Calculated properties

Compound	Space group	Functional	Remark	Result
(As, Al)-codoped ZnTe (10^18.62 and 10^18.5 cm⁻³, respectively) grown at 1000 °C and an anion share of 0.66	-	r2SCAN	-	log10 of the holes per cm³ 18.96; acceptor level 0.0447 eV; log10 of the solubility per cm³ 20.05; supersaturation -0.437 eV
C4 Ir1 Nd2 Ni1	Pmm2	r2SCAN meta-GGA	4f levels left out	calculated band gap 0.0 eV